DFT results

orthorhombic TiVO4 [Cmmm, #65], (100) surface, 12.8 Å film by GGA-PBEsol → magnetic moment per atom 0.17 μ_B/atom
NiAs-type CrSb [P63/mmc, #194], (11-20) surface, 4.0 Å film by GGA-PBEsol → magnetic moment per atom 1.51 μ_B/atom